- Cl substituting for Si at the coincidence interface of tetragonal MoSi$_2$(110) with N-terminated WC-type TaN(0001), ground-state solute site, one solute per 0.71 nm² of interface, lattice-matched at 4:9 surface cells with a 0.1° twist, TaN strained by 2.8% and 2.5%: DFT (r2SCAN) (remark: an idealized interface, with no sites tried inside the TaN) shortest Cl-Mo distance from the solute 2.69 Å, shortest Cl-Si distance from the solute 2.72 Å, shortest Cl-N distance from the solute 2.96 Å, Cl solute charge from Bader analysis -0.58 e, Cl solute Voronoi volume 19.0 Å^3